- second transition state in the aqueous cleavage of the B-N bond of B(NH2)2-NHB(NH2)2 (a cluster model of boron nitride) by HF with H3O⁺, 3 further explicit waters, etchant at 1 mol/L, its parts already together, associative path; at this point: H transfer: ωB97M-V/SMD//B3LYP-D4 Wiberg bond index of the B–N bond to the leaving group 0.83, IAO charge on the central B atom 0.88 e, IAO atomic charge on the departing N atom -0.86 e